Simulation summary

Task: estimate the HSE06 result for the calcium scandium oxide Ca₆Sc₂O (Fm-3m, no. 225).
Answer: lowest ω_opt(Γ) (< 0 if imaginary) 82.52 cm-1

Task: estimate the WC result for the Ba-Zr-Ir-Al compound BaZrIrAl (F-43m, no. 216).
Answer: lowest ω_opt(Γ) (< 0 if imaginary) 92.89 cm-1

Task: estimate the rVV10 result for C₁₀H₁₂N₂O₈S₂ (P-1, no. 2) (at 0.5 GPa).
Answer: lowest ω_opt(Γ) (< 0 if imaginary) 55.69 cm-1

Task: estimate the PET-OMat-S (machine-learned potential) result for Mg2Be4Se3Te3 (P3m1).
Answer: lowest ω_opt(Γ) (< 0 if imaginary) 26.74 cm-1

Task: estimate the rVV10 result for C₈H₅ClN₄ (P-1, no. 2) (at 4.5 GPa).
Answer: lowest ω_opt(Γ) (< 0 if imaginary) 41.98 cm-1

Task: estimate the r²SCAN result for C₈H₂₈F₁₀N₄O₂Ti₂ (P2₁/c, no. 14) (at 2.5 GPa) (remark: not the ground state).
Answer: lowest ω_opt(Γ) (< 0 if imaginary) 51.06 cm-1

Task: estimate the r²SCAN+D3(BJ) result for C₆H₃F₃ (C2/c, no. 15) (at 4.5 GPa).
Answer: lowest ω_opt(Γ) (< 0 if imaginary) 48.60 cm-1

Q: What does SevenNet-l3i5 (machine-learned potential) give for the Ta-Co-Rh compound Ta₄CoRh (F-43m, no. 216) (remark: not the ground state)?
A: The lowest ω_opt(Γ) (< 0 if imaginary) is -105.9 cm-1.